2×2 Al-adatom reconstruction of clean AlN(0001), reaction NH3(g) → NH2* + H* (dissociative adsorption; NH2 goes to the Al rest atom and H to the Al adatom) at an adatom and the nearest rest atom (bare Al and bare Al), calculated in a cell of 1.00 square nanometers | r2SCAN+rVV10 | zero-point correction to the activation barrier (from the adsorbed state): -0.20 eV | zero-point correction to the transition-state energy (relative to the separated reactants): -0.09 eV | zero-point correction to the adsorption energy before reaction: 0.12 eV | zero-point correction to the reaction energy (from the separated reactants to the product): -0.03 eV